- bismoclite (bismuthyl chloride), Cl-site vacancy (VCl): HSE06 (remark: further charges may be stable) (+1/−1) CTL above the VBM 3.39 eV, (+1/−1) CTL below the CBM 0.19 eV
- Al₅C₃N (P6₃mc), O-for-N substitution (ON): HSE06 (+1/0) CTL above the VBM 1.60 eV, (+1/0) CTL below the CBM 0.03 eV
- Al₂MgN₄Si (I4̄2m), Ti-for-Al substitution (TiAl): HSE06 (remark: further charges may be stable) (+1/0) CTL above the VBM 3.40 eV, (+1/0) CTL below the CBM 1.08 eV
- thallium bismuth ditelluride (R3̄m), antisite Te on the Bi sublattice (TeBi): HSE06 (remark: further charges may be stable) (+1/−1) CTL above the VBM 0.58 eV, (+1/−1) CTL below the CBM 0.08 eV